Calculated properties

Task: estimate the PBEsol on HSE06 geometries result for Bi replacing Zr (Bi_Zr) in monoclinic ZrO2 (P2_1/c, No. 14) (charge 0, spin 1/2, about C1 symmetry, nucleus: Zr with 7 O at 2.05 to 2.28 Å, 3.95 Å from the atom with the most spin) (remark: this charge is never the stable one).
Answer: ⁹¹Zr quadrupole coupling constant CQ -23.1 MHz and Voronoi spin population of the atom 0.008 electrons